DFT results

orthorhombic Cd5Zn(SH)S5Cl (No. 31)
functional: r2SCAN+rVV10
enthalpy of formation: -0.8 eV atom⁻¹

triclinic CuIn4SbF20 (No. 2)
functional: HSE06+D3
enthalpy of formation: -2.4 eV atom⁻¹

Sr16W8O39S (P1)
functional: r2SCAN
enthalpy of formation: -2.9 eV atom⁻¹

trigonal GaGeS2 (No. 164)
functional: r2SCAN+D4
enthalpy of formation: -0.5 eV atom⁻¹

KSc12Mg12B42 (P-62m)
functional: r2SCAN+rVV10
enthalpy of formation: -0.5 eV atom⁻¹

rhombohedral K8W3S7 (No. 148)
functional: r2SCAN
enthalpy of formation: -0.9 eV atom⁻¹

trigonal MgZnGa2Al2Te2Se6 (No. 164)
functional: r2SCAN+rVV10
enthalpy of formation: -0.8 eV atom⁻¹

Ta6Mo5Pt (Immm)
functional: r2SCAN
enthalpy of formation: -0.3 eV atom⁻¹

hexagonal YPd2Ga (No. 194)
functional: PBEsol
enthalpy of formation: -0.9 eV atom⁻¹

rhombohedral Co2Ga2SnGe (No. 160)
functional: PBEsol
enthalpy of formation: -0.1 eV atom⁻¹

tetragonal Li3Sc2Ir3 (No. 123)
functional: r2SCAN
enthalpy of formation: -0.6 eV atom⁻¹

triclinic BiGe7O15F (No. 1)
functional: HSE06
enthalpy of formation: -1.6 eV atom⁻¹

hexagonal LiSr2BiSe (No. 194)
functional: r2SCAN
enthalpy of formation: -1.5 eV atom⁻¹

orthorhombic Th2SnS5 (No. 62)
functional: r2SCAN
enthalpy of formation: -1.7 eV atom⁻¹

chalcopyrite InGaP2 (No. 122)
functional: r2SCAN
enthalpy of formation: -0.4 eV atom⁻¹

BaLaAu3Zn (P21/m)
functional: r2SCAN
enthalpy of formation: -0.8 eV atom⁻¹